first transition state in the aqueous oxidation of the Si-H bond of Si-H on the dimer of a nine-atom cage cut from Si(100) and capped with H (a cluster model of silicon) by ClO⁻, 3 further explicit waters, etchant at 1 mol/L, multistep oxidation; at this point: Si-O forms
functional: B3LYP-D4/C-PCM
Si(central)–H(leaving) bond length: 1.487 Å
magnitude of the imaginary wavenumber: 75 cm⁻¹
interatomic distance r(Si-O) for the developing bond: 2.277 Å
angle θ between the incipient bond and the bond to the leaving group (LG): 82 degrees

oxidative addition reaction RhH(PF3)3 + SiH2Cl2 → RhH2(SiHCl2)(PF3)3 in the gas phase
functional: ωB97X-D3(BJ)
Si–H distance in the product (broken bond): 2.41 Å
Mayer bond order (MBO) of the cleaved Si–H bond in the product: 0.10
d(Rh–Si) of the new bond in the product: 2.33 Å
Mayer bond order of the new Rh-Si bond in the product: 0.90
d(Rh–H) of the new bond in the product: 1.59 Å
Mayer bond order of the new Rh-H bond in the product: 0.79

intermediate in the aqueous cleavage of the Si-H bond of Si(SiH3)3-H (a cluster model of silicon) by F⁻, no further explicit waters, etchant at 1 mol/L, associative path; at this point: adduct
functional: B3LYP-D4/C-PCM
Si(central)–H(leaving) bond length: 1.497 Å
d(Si–F) of the new bond: 1.795 Å
∠(new ligand–central atom–leaving group): 90 degrees

transition state of the gas-phase ligand exchange SiH2(CH3)(N(CH3)2) + Al(CH3)3 → SiH(CH3)2(N(CH3)2) + AlH(CH3)2, singlet PES
functional: ωB97X-D3(BJ)
length of the Si-H bond being cleaved: 1.65 Å
bond order (Mayer) of the Si–H bond undergoing cleavage: 0.42
length of the Al-C bond being cleaved: 2.06 Å
bond order (Mayer) of the Al–C bond undergoing cleavage: 0.69
Si···C separation in the nascent bond: 2.34 Å
Mayer bond order of the incipient Si···C bond: 0.46

intermediate species in the vapor-phase oxidative addition RhCl(PF3) + SiHCl3 → RhH(SiCl3)Cl(PF3), triplet PES, product bonds already made and reactant bonds still in place
functional: ωB97X-D3(BJ)
r_Si–H (bond cleaved in the reaction): 1.57 Å
MBO(Si–H) for the bond broken during the reaction: 0.64
Rh-Si bond distance (bond that forms during the reaction): 2.42 Å
rhodium-silicon bond order from Mayer analysis for the bond that the reaction forms: 0.57
Rh-H bond distance (bond that forms during the reaction): 1.78 Å
rhodium-hydrogen bond order from Mayer analysis for the bond that the reaction forms: 0.33

gas-phase protolysis SiH3N(CH3)2 + HN(CH3)2 → SiH2(N(CH3)2)2 + H2
functional: ωB97X-D3(BJ)
Si–H interatomic distance for the bond that reacts in the first reactant: 1.49 Å
MBO of the reacting Si–H bond in reactant 1: 0.95
Hirshfeld partial charge on the Si atom of the first reactant: 0.34 e
internuclear distance of the reacting H–N bond in the second reactant: 1.01 Å
MBO(H–N) for the reacting bond in the second reactant: 0.98

transition state of the gas-phase oxidative addition Ir(EtCp)(CO) + SiH2Cl2 → IrH(SiHCl2)(EtCp)(CO), along the triplet reaction coordinate
functional: ωB97X-D3(BJ)
length of the Si-H bond being cleaved: 2.18 Å
bond order (Mayer) of the Si–H bond undergoing cleavage: 0.24
Ir···Si separation in the nascent bond: 2.30 Å
Mayer bond order of the incipient Ir···Si bond: 0.89
Ir···H separation in the nascent bond: 1.65 Å
Mayer bond order of the incipient Ir···H bond: 0.69

second transition state in the aqueous oxidation of the Si-H bond of SiH2(OH)-H by HO2⁻, 3 further explicit waters, etchant at 1 mol/L, multistep oxidation; at this point: H-O forms, Si-H breaks, O-O breaks and H transfer
functional: B3LYP-D4/C-PCM
Si(central)–H(leaving) bond length: 1.625 Å
magnitude of the imaginary wavenumber: 669 cm⁻¹